Computed values

Within HSEsol, Hf2TaS5Te (Cm) is found to have a calculated E_g of 0.00 eV.

Ag2Cu5Al5 (P3m1) was studied in HSE12s, where its electronic DOS in a window of about ±0.4 eV centered on the Fermi energy equals 0.256 states/eV per atom.

Iron replacing vanadium (site 2 of 2) in V2Ir3Pt3 (P-6m2, no. 187) (1/6 substitution) was studied in MS1, where its DOS spin polarization near E_F equals 17.77 %, its total spin magnetic moment of the cell equals 6.244 Bohr magnetons and its maximum local spin moment equals 3.409 Bohr magnetons.

Bromine replacing oxygen (4-fold site) in PbO2 (Pnma, no. 62) (1/16 substitution) was studied in DFT-PBEsol, where its electronic DOS in a window of about ±0.4 eV centered on the Fermi energy equals 0.091 states/eV per atom.

Within vdW-DF3-opt1, PdTe2 (P-3m1) is found to have an electronic DOS in a window of about ±0.4 eV centered on the Fermi energy of 0.501 states/eV per atom.

Within HISS, the CaYO2Cl(010) surface (C2/m, no. 12) (7.9 Å thick film) is found to have a CBM depth below vacuum of 1.19 eV.

Within PET-OMat-S (machine-learned potential), MgTl2SiSe4 (I-42m, no. 121) is found to have a frequency of the highest optical mode at Γ in the computed cell of 398.1 cm⁻¹.

ordered InSn0.5Ge0.5Te2 (P2/m, no. 10) was studied in mBEEF, where its electronic DOS in a window of about ±0.4 eV centered on the Fermi energy equals 0.394 states/eV per atom.

Within r2SCAN+D3(BJ)-ATM+SOC, selenium replacing phosphorus in PdP3 (Im-3, no. 204) (1/24 substitution) (remark: doubtful: it includes the strain energy of another functional's geometry) is found to have a substitution energy E_sub of 0.84 eV.

Within DFT-r2SCAN, gallium replacing aluminum in SrRhAl4Si2 (P4/mmm, no. 123) (1/16 substitution) is found to have an electronic DOS in a window of about ±0.4 eV centered on the Fermi energy of 0.225 states/eV per atom.

Within DFT (LDA), the PdNi2Al3(110) surface (P4/mmm, no. 123) (8.2 Å thick film) is found to have a work function Φ of 4.96 eV.

Al substituting for B (site 1 of 2) in Ta2CrB6 (P6/mmm) (1 in 24) was studied in BEEF-vdW, where its electronic DOS in a window of about ±0.4 eV centered on the Fermi energy equals 0.357 states/eV per atom, its DOS spin polarization near E_F equals 20.81 %, its total spin magnetic moment of the cell equals 8.789 Bohr magnetons and its maximum local spin moment equals 2.201 Bohr magnetons.